compound; system; functional; remark; log10 of the Cu(111)/SiOCH uptake rate ratio at 250 °C; log10 of the Cu(111)/SiOCH uptake rate ratio at 350 °C
bare Cu(111) versus methylated amorphous SiO2 (a model of SiOCH), with 2.8 Si-CH3 and 1.4 OH per nm²; "initial uptake of bis(ethylcyclopentadienyl)ruthenium after the inhibitor 2,2,6,6-tetramethyl-3,5-heptanedione (enol) (100 Pa; a full layer wherever it stays), precursor at 10 Pa"; transition-state theory on r2SCAN+rVV10 (no better than guessing on published processes); "this method missed its lab check on sticking probabilities; first steps on ideal surfaces, not a film's selectivity; one patch of a glass that a learned potential made; the slab may have a lower form; this approach missed its lab check on selectivity; uptake on Cu(111) may be too high; uptake on SiOCH may be too high"; 8.5; 6.4